DFT results

DFT (r2SCAN) predicts that the As$_2$Sc$_3$ (0 1 3) surface [Pnma] has an adsorption energy of whole H2 in r2SCAN of -0.27 eV.
DFT (r2SCAN) predicts that the FeMn$_6$N$_2$Sn (1 0 0) surface [Fm$\bar{3}$m] has an adsorption energy of whole H2 in r2SCAN of -0.36 eV.
DFT (r2SCAN) predicts that the (001) surface of LiMn2N3 [Cmc21] has an adsorption energy of whole H2 in r2SCAN of -0.05 eV.
DFT (r2SCAN) gives the (101) surface of MgTi4N5 [C2/m] an adsorption energy of whole H2 in r2SCAN of -0.09 eV.
DFT (r2SCAN) predicts that the AgS$_2$Y (11$\bar{2}$0) surface [R3m] has an adsorption energy of whole H2 in r2SCAN of -0.18 eV.
DFT (r2SCAN) predicts that the BaCu$_2$GeS$_4$ (10$\bar{1}$4) surface [P3$_1$21] has an adsorption energy of whole H2 in r2SCAN of -0.09 eV.
DFT (r2SCAN) predicts that the (100) surface of Y6Ni2Hg [Immm] has an adsorption energy of whole H2 in r2SCAN of -0.18 eV.
DFT (r2SCAN) gives the (120) surface of Sc20O19 [I4/m] an adsorption energy of whole H2 in r2SCAN of -0.22 eV.